Compound & Case & Method & Remark & Basal-plane high-frequency permittivity ε_∞,11, 3 ∥ c & High-frequency relative permittivity ε_∞ along c \\
\hline
wurtzite GaN with a Sc cation site fraction of 41.7% and every dopant column along c fully occupied & Ga28Sc20N48 supercell, zero stress & r²SCAN & the same calculation in r2SCAN+rVV10 missed its lab check & 5.81 & 5.91 \\
Mg-Hf co-doped wurtzite Al0.75Sc0.25N with 2.08% Mg and 2.08% Hf on the cation sites & no applied stress, one SQS realization with cell contents Al34Sc12HfMgN48 & r²SCAN & the same calculation in r2SCAN+rVV10 missed its lab check & 4.83 & 5.05 \\
Ca-Ta co-doped wurtzite AlN with 16.7% Ca and 8.33% Ta on the cation sites & no applied stress, one SQS realization with cell contents Al36Ca8Ta4N48 & r²SCAN & the same calculation in r2SCAN+rVV10 missed its lab check & 4.79 & 4.95 \\
wurtzite GaN with Zn on 12.5% of the cation sites and Sn on 12.5% of the cation sites & stress-free, one quasi-random Ga36Zn6Sn6N48 cell & r²SCAN & the same calculation in r2SCAN+rVV10 missed its lab check & 5.99 & 6.24 \\
wurtzite-type Al0.83Sc0.17N with yttrium substituted on 12.5% of the cation sites & no applied stress, one SQS realization with cell contents Al34Sc8Y6N48 & GGA-PBEsol & the same calculation in r2SCAN+rVV10 missed its lab check & 5.40 & 5.66 \\
wurtzite GaN with Lu on 8.33% of the cation sites & (0001) film at -2% biaxial strain, one quasi-random Ga44Lu4N48 cell & DFT-LDA & the same calculation in r2SCAN+rVV10 missed its lab check & 5.71 & 6.02 \\
wurtzite-type Al0.83Sc0.17N with indium substituted on 4.17% of the cation sites & no applied stress, one SQS realization with cell contents Al38Sc8In2N48 & DFT-LDA & the same calculation in r2SCAN+rVV10 missed its lab check & 5.02 & 5.27 \\
wurtzite-type Ga0.75Sc0.25N with indium substituted on 12.5% of the cation sites & no applied stress, one SQS realization with cell contents Ga30Sc12In6N48 & r²SCAN & the same calculation in r2SCAN+rVV10 missed its lab check & 5.81 & 6.00 \\
Ga-La co-doped wurtzite AlN with 4.17% Ga and 4.17% La on the cation sites & no applied stress, one SQS realization with cell contents Al44Ga2La2N48 & HSE & the same calculation in r2SCAN+rVV10 missed its lab check & 4.38 & 4.52 \\
wurtzite-type Al0.75Sc0.25N with gallium substituted on 16.7% of the cation sites & (0001) film, in-plane biaxial strain +2%, a single quasi-random Al28Sc12Ga8N48 configuration & DFT-LDA & the same calculation in r2SCAN+rVV10 missed its lab check & 5.39 & 5.65 \\
Mg-Ti co-doped wurtzite AlN with 8.33% Mg and 8.33% Ti on the cation sites & (0001) film, in-plane biaxial strain -1%, a single quasi-random Al40Mg4Ti4N48 configuration & DFT-LDA & the same calculation in r2SCAN+rVV10 missed its lab check & 4.89 & 5.28 \\
Zn-Ti co-doped wurtzite AlN with 25% Zn and 25% Ti on the cation sites & no applied stress, one SQS realization with cell contents Al24Zn12Ti12N48 & GGA-PBEsol & the same calculation in r2SCAN+rVV10 missed its lab check & 6.40 & 6.78 \\
wurtzite GaN in which Zn replaces 8.33% of the cations and O replaces 8.33% of the anions & no applied stress, one SQS realization with cell contents Ga44Zn4N44O4 & HSE & the same calculation in r2SCAN+rVV10 missed its lab check & 4.98 & 5.12 \\
wurtzite AlN with Gd on 8.33% of the cation sites & stress-free, one quasi-random Al44Gd4N48 cell & DFT-LDA & the same calculation in r2SCAN+rVV10 missed its lab check & 4.84 & 5.02 \\
wurtzite AlN with Zn on 16.7% of the cation sites and Zr on 16.7% of the cation sites & (0001) film at 0% biaxial strain, one quasi-random Al32Zn8Zr8N48 cell & r²SCAN & the same calculation in r2SCAN+rVV10 missed its lab check & 5.21 & 5.40 \\
wurtzite AlN with Mg on 8.33% of the cation sites and Hf on 8.33% of the cation sites & (0001) film at +3% biaxial strain, one quasi-random Al40Mg4Hf4N48 cell & r2SCAN+rVV10 & this method missed its lab check & 4.56 & 4.80 \\
wurtzite AlN with La on 16.7% of the cation sites, with the dopants confined to every second basal plane & stress-free, Al40La8N48 cell & r²SCAN & the same calculation in r2SCAN+rVV10 missed its lab check & 5.23 & 5.09 \\
wurtzite AlN with La on 33.3% of the cation sites & (0001) film at 0% biaxial strain, one quasi-random Al32La16N48 cell & r²SCAN & the same calculation in r2SCAN+rVV10 missed its lab check & 5.97 & 5.95 \\
wurtzite AlN with Be on 8.33% of the cation sites and Zr on 8.33% of the cation sites & stress-free, one quasi-random Al40Be4Zr4N48 cell & GGA-PBEsol & the same calculation in r2SCAN+rVV10 missed its lab check & 5.03 & 5.35 \\
Ca-Si co-doped wurtzite Al0.67Sc0.33N with 8.33% Ca and 8.33% Si on the cation sites & no applied stress, one SQS realization with cell contents Al24Sc16Si4Ca4N48 & GGA-PBEsol & the same calculation in r2SCAN+rVV10 missed its lab check & 5.55 & 5.81 \\
wurtzite-type ZnO with cadmium substituted on 25% of the cation sites & no applied stress, one SQS realization with cell contents Zn36Cd12O48 & HSE & the same calculation in r2SCAN+rVV10 missed its lab check & 3.97 & 4.03 \\
In-substituted wurtzite ZnO (cation-site fraction 12.5%) with compensating cation vacancies (cation-site fraction 6.25%) & no applied stress, one SQS realization with cell contents Zn39In6O48 & r2SCAN+rVV10 & this method missed its lab check & 4.46 & 4.51 \\
wurtzite-type Al0.75Sc0.25N with indium substituted on 12.5% of the cation sites & no applied stress, one SQS realization with cell contents Al30Sc12In6N48 & DFT-LDA & the same calculation in r2SCAN+rVV10 missed its lab check & 5.42 & 5.70 \\
wurtzite AlN with Si on 2.08% of the cation sites and C on 2.08% of the anion sites & stress-free, one quasi-random Al47SiCN47 cell & r²SCAN & the same calculation in r2SCAN+rVV10 missed its lab check & 4.22 & 4.42 \\